Calculated properties

1. (110) Pt4Ag surface (space group C2/m), 7.8 Å thick: vdW-DF-cx density of states within about 0.2 eV of the Fermi energy 1.590 states/eV per atom
2. (100) TiNi5Cu2 surface (space group I4/mmm), 9.0 Å thick: r2SCAN+rVV10 density of states within about 0.2 eV of the Fermi energy 0.762 states/eV per atom